Simulation summary

| Compound | Space group | Case | Theory | Computed energy band gap [eV] |
|---|---|---|---|---|
| TaAs | P63/mmc | (10-10) surface, 8.7 Å film | GGA-PBEsol | 0.00 |
| SrAl2Te4 | P4/nbm, #125 | (101)-oriented surface, 7.7 Å thin film | LDA | 1.77 |
| AgAuN2O6 | P2 | - | DD-RSH-CAM | 5.03 |
| CrMo3C2N2 | P3m1, #156 | - | HSE | 0.00 |